{"formula": "clean (0001) facet of Ru", "case": "tricarbonyl(trimethylenemethane)ruthenium adsorbed on a full inhibitor layer of acetone (bound by acetone → C3H5O* + ½ H2; 4.4 per nm²), less one molecule per cell,, 1.57 nm² supercell", "xc": "transition-state theory on rev-vdW-DF2//r²SCAN+rVV10", "remark": "not checked against measurements; it binds more strongly between the inhibitors; with estimated vibrations", "Arrhenius activation energy of molecular desorption (250 °C) [eV]": 0.54, "log10 of the rate constant of molecular desorption in s⁻¹ (150 °C)": 11.1, "log10 of the rate constant of molecular desorption in s⁻¹ (250 °C)": 12.4}
{"formula": "amorphous HfO₂ surface with an OH density of 6.7 nm⁻²", "case": "tetrakis(dimethylamido)hafnium adsorbed on a full inhibitor layer of dichlorodimethylsilane (bound by SiMe2Cl2 + H* → SiC2H6Cl* + HCl; 3.3 per nm²), 1.19 nm² supercell", "xc": "transition-state theory on ωB97M-V//r²SCAN+rVV10", "remark": "not checked against measurements; one patch of a glass that a learned potential made; with estimated vibrations", "Arrhenius activation energy of molecular desorption (250 °C) [eV]": 0.81, "log10 of the rate constant of molecular desorption in s⁻¹ (150 °C)": 9.4, "log10 of the rate constant of molecular desorption in s⁻¹ (250 °C)": 11.3, "log10 of the rate constant of molecular desorption in s⁻¹ (350 °C)": 12.5}